[r2SCAN] NaLiTlBi (P4/nmm, #129): net magnetic moment μ = 0.00 μ_B/atom
[r2SCAN+rVV10] MoNS (R-3m, #166), temperature: 300: average LTC at 300 K excluding isotope scattering, from r2SCAN Boltzmann transport calculations = 85.29 W/(m·K), four-phonon scattering fraction for heat-carrying modes at 300 K from the Boltzmann transport equation with r2SCAN = 1.1 %, mean free path above which phonons carry half of the heat at 300 K (Boltzmann transport, r²SCAN) = 172.2 nm